Calculated properties

We ran r2SCAN with HSE06 band edges on interstitial phosphorus (P_i) in rhombohedral YOF (chemical potentials referenced to the elemental phases) (remark: a lower state may be missing; an unsure finite-size correction; not checked against measurements) and found that its formation energy with Fermi level in mid gap is 5.03 eV and its most stable charge with Fermi level in mid gap is 3 e.
When interstitial zinc (Zn_i) in B-Ta2O5 (chemical potentials referenced to the elemental phases) is calculated with HSE06 hybrid DFT (remark: a lower state may be missing; not checked against measurements), the formation energy with Fermi level in mid gap is -1.68 eV, the most stable charge with Fermi level in mid gap is 2 e and the formation energy with Fermi level at valence band top (charge +2) is -6.44 eV.
We ran r2SCAN with HSE06 band edges on Zr on Al's site in CuAu-ordered GaAlAs2 (P-4m2) (an ordered alloy, with the pure elements as reservoirs) (remark: not checked against measurements) and found that its formation energy with Fermi level in mid gap is 0.81 eV and its most stable charge with Fermi level in mid gap is 1 e.
When interstitial carbon (C_i) in sellaite (MgF2) (chemical potentials referenced to the elemental phases) is calculated with HSE06 hybrid DFT (remark: a lower state may be missing; not checked against measurements), the formation energy with Fermi level in mid gap is 8.33 eV, the most stable charge with Fermi level in mid gap is 2 e, the formation energy with Fermi level at valence band top (charge +4) is -5.66 eV, the formation energy with Fermi level at valence band top (charge +2) is -1.14 eV, the formation energy with Fermi level at valence band top (charge 0) is 8.60 eV and the formation energy with Fermi level at valence band top (charge -1) is 15.71 eV.
When Ca on Si's site in 3C-SiC (F-43m) (with the pure elements as reservoirs) is calculated with rev-vdW-DF2 with HSE06 band edges (remark: not converged with the cell's size; not checked against measurements), the formation energy with Fermi level in mid gap is 6.10 eV and the most stable charge with Fermi level in mid gap is 0.00 e.
We ran rev-vdW-DF2 with HSE06 band edges on Ir on Y's site in cubic Y2O3 (Ia-3) (on the 8a site with 6 O neighbours at a mean 2.28 Å, with the pure elements as reservoirs) (remark: not checked against measurements) and found that its formation energy with Fermi level in mid gap is 8.97 eV and its most stable charge with Fermi level in mid gap is 0.00 e.
When interstitial tungsten (W_i) in orthorhombic HfZrO4 (No. 65) (chemical potentials referenced to the elemental phases) is calculated with HSE06 hybrid DFT (remark: a lower state may be missing; a hybrid suits this metal reservoir poorly; not checked against measurements), the formation energy with Fermi level in mid gap is 2.56 eV, the most stable charge with Fermi level in mid gap is 4 e, the formation energy with Fermi level at valence band top (charge +5) is -10.62 eV, the formation energy with Fermi level at valence band top (charge +4) is -8.08 eV, the formation energy with Fermi level at valence band top (charge +3) is -5.14 eV and the formation energy with Fermi level at valence band top (charge +2) is -1.97 eV.
When interstitial aluminum (Al_i) in B-Nb2O5 (chemical potentials referenced to the elemental phases) is calculated with rev-vdW-DF2 with HSE06 band edges (remark: a lower state may be missing; not checked against measurements), the formation energy with Fermi level in mid gap is -6.33 eV and the most stable charge with Fermi level in mid gap is 3 e.
When Zn on Al's site in wurtzite AlN (P63mc) (with the pure elements as reservoirs) is calculated with r2SCAN with HSE06 band edges (remark: not checked against measurements), the formation energy with Fermi level in mid gap is 3.28 eV and the most stable charge with Fermi level in mid gap is -1 e.
When Hf on Ti's site in rhombohedral BaTiO3 (R3m) (with the pure elements as reservoirs) is calculated with rev-vdW-DF2 with HSE06 band edges (remark: not checked against measurements), the formation energy with Fermi level in mid gap is -0.90 eV and the most stable charge with Fermi level in mid gap is 0.00 e.
We ran HSE06 hybrid DFT on Ta on Zn's site in ZnInGaO4 (R3m) (with the pure elements as reservoirs) (remark: a hybrid suits this metal reservoir poorly; not checked against measurements) and found that its formation energy with Fermi level in mid gap is -5.68 eV, its most stable charge with Fermi level in mid gap is 3 e and its formation energy with Fermi level at valence band top (charge +3) is -10.24 eV.
When P on Al's site in InAl7N8 (Cm) (an ordered alloy, on the 2a site with 4 N neighbours at a mean 1.91 Å, with the pure elements as reservoirs) is calculated with rev-vdW-DF2 with HSE06 band edges (remark: not checked against measurements), the formation energy with Fermi level in mid gap is 2.96 eV and the most stable charge with Fermi level in mid gap is 2 e.
We ran HSE06 hybrid DFT on interstitial sodium (Na_i) in wurtzite InN (chemical potentials referenced to the elemental phases) (remark: an unsure finite-size correction; a lower state may be missing; not checked against measurements) and found that its formation energy with Fermi level in mid gap is 0.37 eV, its most stable charge with Fermi level in mid gap is 1 e and its formation energy with Fermi level at valence band top (charge +1) is 0.03 eV.
We ran r2SCAN with HSE06 band edges on interstitial sodium (Na_i) in zinc blende AlP (chemical potentials referenced to the elemental phases) (remark: a lower state may be missing; not checked against measurements) and found that its formation energy with Fermi level in mid gap is 0.99 eV and its most stable charge with Fermi level in mid gap is 1 e.
We ran r2SCAN with HSE06 band edges on a silicon substitutional on aluminum (Si_Al) in rhombohedral perovskite LaAlO3 (chemical potentials referenced to the elemental phases) (remark: not checked against measurements) and found that its formation energy with Fermi level in mid gap is 0.85 eV and its most stable charge with Fermi level in mid gap is 1 e.
When Mo on Al's site in In3AlAs4 (P-43m) (an ordered alloy, with the pure elements as reservoirs) is calculated with HSE06 hybrid DFT (remark: a hybrid suits this metal reservoir poorly; not checked against measurements), the formation energy with Fermi level in mid gap is 2.54 eV, the most stable charge with Fermi level in mid gap is 1 e, the formation energy with Fermi level at valence band top (charge +1) is 2.03 eV and the formation energy with Fermi level at valence band top (charge 0) is 3.02 eV.
When a tungsten substitutional on silicon (W_Si) in sinoite (Si2ON2) (chemical potentials referenced to the elemental phases) is calculated with rev-vdW-DF2 with HSE06 band edges (remark: not checked against measurements), the formation energy with Fermi level in mid gap is 5.32 eV and the most stable charge with Fermi level in mid gap is 0.00 e.
We ran HSE06 hybrid DFT on a fluorine substitutional on oxygen (F_O) in monoclinic HfO2 (at the 4e position with 3 Hf and 1 O nearest neighbours, average bond length 2.19 Å, with elemental reservoirs) (remark: not checked against measurements) and found that its formation energy with Fermi level in mid gap is -0.87 eV, its most stable charge with Fermi level in mid gap is 1 e, its formation energy with Fermi level at valence band top (charge +1) is -3.71 eV, its formation energy with Fermi level at valence band top (charge 0) is 1.79 eV and its formation energy with Fermi level at valence band top (charge -1) is 7.42 eV.
When vanadium (V, which isn't a vacancy) on Mg's site in MgO (Fm-3m) (with the pure elements as reservoirs) is calculated with r2SCAN with HSE06 band edges (remark: not checked against measurements), the formation energy with Fermi level in mid gap is 1.08 eV and the most stable charge with Fermi level in mid gap is 1 e.
When interstitial Ru in wurtzite CdSe (P63mc) (with the pure elements as reservoirs) is calculated with rev-vdW-DF2 with HSE06 band edges (remark: a lower state may be missing; not checked against measurements), the formation energy with Fermi level in mid gap is 3.08 eV and the most stable charge with Fermi level in mid gap is 2 e.
When a molybdenum substitutional on scandium (Mo_Sc) in bixbyite Sc2O3 (substitutional 8a site bonded to 6 O, mean bond length at the site 2.12 Å, atoms exchanged with the pure elemental phases) is calculated with r2SCAN with HSE06 band edges (remark: not checked against measurements), the formation energy with Fermi level in mid gap is 5.06 eV and the most stable charge with Fermi level in mid gap is 1 e.
When a silicon substitutional on phosphorus (Si_P) in 3C-GaP (chemical potentials referenced to the elemental phases) is calculated with HSE06 hybrid DFT (remark: not checked against measurements), the formation energy with Fermi level in mid gap is 1.53 eV, the most stable charge with Fermi level in mid gap is -1 e, the formation energy with Fermi level at valence band top (charge 0) is 2.34 eV and the formation energy with Fermi level at valence band top (charge -1) is 2.66 eV.
When a potassium substitutional on zirconium (K_Zr) in monoclinic ZrO2 (chemical potentials referenced to the elemental phases) is calculated with rev-vdW-DF2 with HSE06 band edges (remark: not checked against measurements), the formation energy with Fermi level in mid gap is 8.50 eV and the most stable charge with Fermi level in mid gap is -3 e.
We ran HSE06 hybrid DFT on Ta on Si's site in α-Si3N4 (P31c) (on the 6c site with 4 N neighbours at a mean 1.74 Å, with the pure elements as reservoirs) (remark: a hybrid suits this metal reservoir poorly; not checked against measurements) and found that its formation energy with Fermi level in mid gap is 2.38 eV, its most stable charge with Fermi level in mid gap is 1 e, its formation energy with Fermi level at valence band top (charge +1) is -0.68 eV, its formation energy with Fermi level at valence band top (charge 0) is 2.77 eV, its formation energy with Fermi level at valence band top (charge -1) is 7.22 eV and its formation energy with Fermi level at valence band top (charge -3) is 17.85 eV.
We ran rev-vdW-DF2 with HSE06 band edges on interstitial As in ferroelectric LiTaO3 (R3c) (with the pure elements as reservoirs) (remark: a lower state may be missing; the guest may have taken a host atom's site; not checked against measurements) and found that its formation energy with Fermi level in mid gap is 1.15 eV and its most stable charge with Fermi level in mid gap is 3 e.
When an antimony substitutional on aluminum (Sb_Al) in α-Al2O3 (No. 167) (chemical potentials referenced to the elemental phases) is calculated with HSE06 hybrid DFT (remark: not checked against measurements), the formation energy with Fermi level in mid gap is 8.58 eV, the most stable charge with Fermi level in mid gap is 2 e, the formation energy with Fermi level at valence band top (charge +2) is 0.47 eV, the formation energy with Fermi level at valence band top (charge 0) is 8.84 eV, the formation energy with Fermi level at valence band top (charge -1) is 15.65 eV and the formation energy with Fermi level at valence band top (charge -2) is 22.55 eV.
We ran rev-vdW-DF2 with HSE06 band edges on interstitial Al in zinc-blende GaSb (F-43m) (with the pure elements as reservoirs) (remark: an unsure finite-size correction; a lower state may be missing; not checked against measurements) and found that its formation energy with Fermi level in mid gap is 1.96 eV and its most stable charge with Fermi level in mid gap is 1 e.
When La on Cd's site in zinc-blende CdS (F-43m) (with the pure elements as reservoirs) is calculated with HSE06 hybrid DFT (remark: a hybrid suits this metal reservoir poorly; not checked against measurements), the formation energy with Fermi level in mid gap is -3.38 eV, the most stable charge with Fermi level in mid gap is 1 e and the formation energy with Fermi level at valence band top (charge +1) is -4.43 eV.
We ran r2SCAN+rVV10 with HSE06 band edges on a magnesium substitutional on arsenic (Mg_As) in α-As2Te3 (No. 12) (4i Wyckoff site, 6 Te neighbours, mean distance 2.88 Å, chemical potentials set to the elemental phases) (remark: not checked against measurements) and found that its formation energy with Fermi level in mid gap is -1.75 eV and its most stable charge with Fermi level in mid gap is -1 e.
We ran r2SCAN with HSE06 band edges on a sulfur substitutional on arsenic (S_As) in cubic GaAs (chemical potentials referenced to the elemental phases) (remark: not checked against measurements) and found that its formation energy with Fermi level in mid gap is -0.14 eV and its most stable charge with Fermi level in mid gap is 1 e.
We ran rev-vdW-DF2 with HSE06 band edges on interstitial zinc (Zn_i) in cubic Dy2O3 (chemical potentials referenced to the elemental phases) (remark: a lower state may be missing; the guest's 4f shell is frozen; not checked against measurements) and found that its formation energy with Fermi level in mid gap is 1.91 eV and its most stable charge with Fermi level in mid gap is 2 e.
We ran HSE06 hybrid DFT on interstitial F in wurtzite ZnO (P63mc) (with the pure elements as reservoirs) (remark: a lower state may be missing; not checked against measurements) and found that its formation energy with Fermi level in mid gap is 0.22 eV, its most stable charge with Fermi level in mid gap is -1 e, its formation energy with Fermi level at valence band top (charge 0) is 0.63 eV and its formation energy with Fermi level at valence band top (charge -1) is 1.50 eV.